{"formula": "monoclinic LuBiO4", "sg": "P2_1/c", "case": "-1% [001] uniaxial strain", "xc": "PBEsol", "cell volume per atom [A^3/atom]": 13}